First-principles data

gaseous CH3N(CH2)NH2 was studied in ωB97M-V//ωB97X-D3(BJ) (remark: not checked against measurements), where its EA (adiabatic, anion made up of loosely associated fragments) equals 1.12 eV.
gaseous TiF3(PH3) (name: trifluoro(phosphine)titanium) was studied in ωB97M-V//ωB97X-D3(BJ) (remark: not checked against measurements), where its EA_ad equals 0.69 eV.
gaseous Se(NH2)2 (name: diamidoselenium) was studied in r2SCAN-D4//ωB97X-D3(BJ) (remark: not checked against measurements; the ion is at best metastable; a dipole-bound anion wouldn't show in this basis), where its EA_ad equals 0.01 eV.
gaseous WClBr (name: bromochlorotungsten) was studied in ωB97M-V//ωB97X-D3(BJ) (remark: not checked against measurements; a ground state's spin is unsure; the ion may have a lower form), where its EA_ad equals 1.88 eV and its vertical electron detachment energy of the anion equals 2.15 eV.
gaseous MoH(CO) (name: carbonylhydridomolybdenum) was studied in CCSD(T)//ωB97X-D3(BJ) (remark: not checked against measurements; a ground state's spin is unsure), where its EA_ad equals 1.07 eV and its vertical electron detachment energy of the anion equals 1.38 eV.
gaseous Si(SiMe3)F3 (name: trifluoro(trimethylsilyl)silane) was studied in PBE0-D3(BJ)//ωB97X-D3(BJ) (remark: not checked against measurements; the ion is at best metastable; a dipole-bound anion wouldn't show in this basis), where its EA_ad equals -0.38 eV.
Within B2GP-PLYP-D3(BJ)//ωB97X-D3(BJ), gaseous MoH (name: molybdenum monohydride) (remark: not checked against measurements; a ground state's spin is unsure; spin-contaminated) is found to have an EA_ad of 0.41 eV and a vertical electron detachment energy of the anion of 0.41 eV.
gaseous HfMe (name: methylhafnium) was studied in B2GP-PLYP-D3(BJ)//ωB97X-D3(BJ) (remark: not checked against measurements; more diffuse functions might bind the anion more; the ion is at best metastable), where its EA_ad equals 0.03 eV and its vertical electron detachment energy of the anion equals 0.07 eV.
gaseous MoO2Cl(py) (name: chlorodioxo(pyridine)molybdenum) was studied in ωB97M-V//ωB97X-D3(BJ) (remark: not checked against measurements; spin-contaminated), where its EA_ad equals 1.58 eV.
gaseous AsH2(SiH3) (name: (silyl)arsine) was studied in ωB97M-V//ωB97X-D3(BJ) (remark: not checked against measurements; the ion is at best metastable), where its EA_ad equals -0.45 eV and its vertical electron detachment energy of the anion equals 0.78 eV.
Within CCSD(T)//ωB97X-D3(BJ), gaseous SnH2(NH2)2 (name: diamidodihydridotin) (remark: not checked against measurements; the ion is at best metastable) is found to have an EA_ad of -0.25 eV and a vertical electron detachment energy of the anion of 1.01 eV.
gaseous RuI2 (name: ruthenium diiodide) was studied in ωB97M-V//ωB97X-D3(BJ) (remark: not checked against measurements), where its EA_ad equals 3.15 eV.